AlHg$_2$KS$_4$ in I222 / r2SCAN / static dielectric constant ε$_0$ 9
Ag$_3$Hg$_2$ in C2/m / SOGGA / density of states N(E) averaged over approximately E$_F$ ± 0.2 eV 0.263 states/eV per atom
HgCN$_2$ in R$\bar{3}$m / LDA / B$_0$ 102 GPa
FeAlSc$_6$O$_2$ in Fm$\bar{3}$m / r2SCAN / net magnetization 0.2 μB/atom